Computed values

Compound	Functional	E_form [eV per atom]
hexagonal InGaO3	WC	-1.77